DFT results

formula	functional	remark	result
a-Al<sub>2</sub>O<sub>3</sub>–crystalline CuOs interface, with 7 O/nm² at the interface	DFT-r2SCAN	a learned potential made the glass	work function of the metal surface exposed by separating the interface 5.931 eV; rigid work of separation 1.916 J/m^2
WB2 on InAlP2(001)	r2SCAN with HSE06 band edges	this method failed its lab check	Schottky barrier height for electrons 1.01 eV; Schottky barrier height for holes 1.23 eV